[PBE0] Sc2Mo3O12 in P-421m, no. 113: bandgap calculated with the PBE0 hybrid functional = 5.40 eV
[PBE0] NaTl23Cu7MoBr48 in P-1, no. 2: bandgap calculated with the PBE0 hybrid functional = 0.99 eV
[PBE0] V14Mo14O76Se in R3: bandgap calculated with the PBE0 hybrid functional = 2.17 eV